Simulation summary

Crystal	Space group	System	Method	Result
rocksaline MoMgN2	-	(11-20) in-plane biaxial strain of +2.4%, no out-of-plane cell relaxation	DFT (PBEsol)	elastic strain energy 20.30 meV atom⁻¹; ⟨σ_∥⟩ (tension positive) 13.68 GPa
L12-ordered CuAu3	-	uniaxially strained by -4.5% along [111], zero transverse strain	DFT (PBEsol)	elastic strain energy 24.74 meV atom⁻¹; tension-positive uniaxial stress -13.12 GPa
TlK2CsCl4	P2/m, No. 10	(001) in-plane biaxial strain of +2.4%, no out-of-plane cell relaxation	MACE-MPA-0 (machine-learned potential)	elastic strain energy 4.927 meV atom⁻¹; ⟨σ_∥⟩ (tension positive) 0.854 GPa
ordered In0.6Ga0.2Al0.2N	R3m, No. 160	(10-10) plane strained biaxially by -1.5%	DFT (r2SCAN)	elastic strain energy 5.764 meV atom⁻¹; ⟨σ_∥⟩ (tension positive) -4.541 GPa